DFT results

According to optB88-vdW, V2Se3SH2 (Pm, monoclinic) has an enthalpy of mixing ΔH_mix from the R3m end members VSe2H and VS2H of 1.621 meV atom⁻¹.
At the HSE06+D3(BJ) level, VSeSH (Pm, monoclinic) (remark: doubtful: it includes the strain energy of another functional's geometry) shows an enthalpy of mixing ΔH_mix from the R3m end members VSe2H and VS2H of 0.074 meV atom⁻¹.